Calculated properties

L12 TiCo3 by PBEsol+DMFT => maximum long-time d-shell magnetic moment in the paramagnetic phase 0.370 μ_B, highest instantaneous on-site magnetic moment of the d electrons 1.615 μ_B
MgZn4Se5 [I-4] by BEEF-vdW (remark: doubtful: it includes the strain energy of another functional's geometry) => formation enthalpy -0.82 eV atom⁻¹